Computed values

## AgPd4Se8 (F-43m)
r²SCAN results
absorption of a small sphere in water (400 to 700 nm): 17 μm²/μm³
absorption of a small sphere in water (700 to 1350 nm): 4.3 μm²/μm³

## Ag2Ga6Al (P-6m2)
r²SCAN results
absorption of a small sphere in water (400 to 700 nm): 2.5 μm²/μm³
absorption of a small sphere in water (700 to 1350 nm): 0.67 μm²/μm³

## TiFe6Ge (P4/mmm)
r²SCAN results
absorption of a small sphere in water (400 to 700 nm): 13 μm²/μm³
absorption of a small sphere in water (700 to 1350 nm): 4.8 μm²/μm³

## CuAsTe (C2/m)
r²SCAN results
absorption of a small sphere in water (400 to 700 nm): 20 μm²/μm³
absorption of a small sphere in water (700 to 1350 nm): 4.6 μm²/μm³

## tetragonal Ag$_2$AlGaLa (#129)
r²SCAN results
absorption of a small sphere in water (400 to 700 nm): 27 μm²/μm³
absorption of a small sphere in water (700 to 1350 nm): 5.4 μm²/μm³

## tetragonal MgNbNi$_2$ (#123)
r²SCAN results
absorption of a small sphere in water (400 to 700 nm): 16 μm²/μm³
absorption of a small sphere in water (700 to 1350 nm): 4.4 μm²/μm³

## cubic AgRh$_4$Te$_8$ (#216)
r²SCAN+rVV10 results
absorption of a small sphere in water (400 to 700 nm): 17 μm²/μm³
absorption of a small sphere in water (700 to 1350 nm): 7.8 μm²/μm³

## MgPd5S (P4/mmm)
r²SCAN results
absorption of a small sphere in water (400 to 700 nm): 18 μm²/μm³
absorption of a small sphere in water (700 to 1350 nm): 2.8 μm²/μm³